Computed values

Compound & Symmetry & Functional & Heat of formation [eV/atom] \\
\hline
gallium bismuth antimonide Ga$_2$BiSb & I-42d & r2SCAN+rVV10 & -0.1 \\
lithium neptunium tin chloride Li$_2$NpSnCl$_8$ & P-1 & r2SCAN+rVV10 & -1.9 \\
Tl2PtS2 & Pbam & DFT (r2SCAN) & -0.5 \\
lanthanum aluminum germanide La$_{12}$AlGe$_5$ & Immm & DFT (r2SCAN) & -0.6 \\
DyErO$_2$Br$_2$ & P4mm & r2SCAN+rVV10 & -3.3 \\
Cu$_2$Ga intermetallic & P-62m & DFT (r2SCAN) & -0.1 \\
lithium lutetium manganese oxide LiLuMnO$_3$ & Cmcm & r2SCAN+U & -2.5 \\
cerium iron carbide Ce$_2$Fe$_{17}$C$_3$ & R-3m & DFT (r2SCAN) & 0.0 \\
NiFe(PO$_4$)$_2$ & R3 & r2SCAN+U & -1.9 \\
Ca$_8$Pt$_2$Cu intermetallic & Cm & DFT (r2SCAN) & -0.4 \\
yttrium scandium silver silicide YSc$_2$Ag$_4$Si$_4$ & Immm & DFT (r2SCAN) & -0.5 \\
CaIrAl$_6$ intermetallic & P4/mmm & DFT (r2SCAN) & -0.5 \\